DFT results

## fluorinated rutile TiO2(110), with 5.2 terminal F and 5.2 bridging F per nm², etch step *TiF + HF(g) → *TiF-F + H (on 1 O) (HF splitting its H-F bond), 1.15 nm² cell
r²SCAN+rVV10 results
remark: not checked against measurements; an adsorbed atom ends beneath the surface; other bonds change too; sensitive to the slab's thickness; the surface is metastable, as it has a lower form
reaction energy of the same dissociation from separated reactants to the lowest-energy product found (bonding may differ from the equation): 0.07 eV

## fluorinated wurtzite ZnO (10-10) surface carrying 11.9 F atoms per nm², etch step HF(g) → F (on 3 Zn) + H (on 1 O), with the surface's O-Zn parted (HF splitting its H-F bond, starting over Zn and O), simulation box with 1.34 nm² in-plane area
rev-vdW-DF2//r²SCAN+rVV10 results
remark: not checked against measurements; other bonds change too; the surface is metastable, as it has a lower form
energy of the same dissociation from the separated reactants to its lowest product found, which may be bonded otherwise than in the equation: -0.90 eV

## fluorinated C-type Y<sub>2</sub>O<sub>3</sub>(111), 9.3 F per nm², etch step *YF3 + HF(g) → *YF3-F + H (on 1 O), where F is shared with Y (HF splitting its H-F bond), simulation box with 1.94 nm² in-plane area
HSE06-D3(BJ)//r²SCAN+rVV10 results
remark: not checked against measurements; an adsorbed atom ends beneath the surface; the surface has many forms, and lower ones may exist
energy of the same dissociation from the separated reactants to its lowest product found, which may be bonded otherwise than in the equation: -0.62 eV

## bare (100) facet of NiO, etch step CF3I(g) → CF3 (near the surface, with no covalent bond to it) + I (on 2 Ni) (CF3I breaking its C-I bond), periodic surface cell, 1.38 nm² in area
r²SCAN+rVV10 results
remark: not checked against measurements; no Hubbard U; other bonds change too
reaction energy of the same dissociation from separated reactants to the lowest-energy product found (bonding may differ from the equation): -1.86 eV

## clean a-HfO<sub>2</sub>, etch step *HfBr + HBr(g) → *HfBr-Br + H (on 1 O) (HBr splitting its H-Br bond; once the site has reacted with 1 HBr), periodic surface cell, 1.19 nm² in area
RPBE//r²SCAN+rVV10 results
remark: not checked against measurements; one patch of a glass that a learned potential made; other bonds change too
reaction energy of the same dissociation from separated reactants to the lowest-energy product found (bonding may differ from the equation): 0.26 eV

## hydroxylated hexagonal La2O3(0001), with 10.0 OH per nm², etch step HF(g) → F (on 1 La) + H (on 1 OH), with the surface's La-O parted (HF splitting its H-F bond, starting over La and O), simulation box with 1.20 nm² in-plane area
rev-vdW-DF2//r²SCAN+rVV10 results
remark: not checked against measurements; other bonds change too; the surface has many forms, and lower ones may exist; the surface is metastable, as it has a lower form
energy of the same dissociation from the separated reactants to its lowest product found, which may be bonded otherwise than in the equation: -1.71 eV